{"formula": "EtCpH adsorbed on Mo(110)", "case": "EtCpH: 1-ethylcyclopentadiene", "xc": "r2SCAN+rVV10//rev-vdW-DF2", "remark": "the same calculation in rev-vdW-DF2 missed its lab check on binding energies", "harmonic-oscillator adsorption free energy at 10 Pa, 200 °C [eV]": -1.50, "harmonic-oscillator adsorption free energy at 10 Pa, 300 °C [eV]": -1.20, "harmonic-oscillator adsorption free energy at 10 Pa, 400 °C [eV]": -0.90}
{"formula": "SiClF3 adsorbed on Ru/Si-terminated CsCl-type RuSi(110)", "xc": "rev-vdW-DF2", "remark": "this method missed its lab check on binding energies", "harmonic-oscillator adsorption free energy at 10 Pa, 200 °C [eV]": 0.89, "harmonic-oscillator adsorption free energy at 10 Pa, 300 °C [eV]": 1.12, "harmonic-oscillator adsorption free energy at 10 Pa, 400 °C [eV]": 1.34}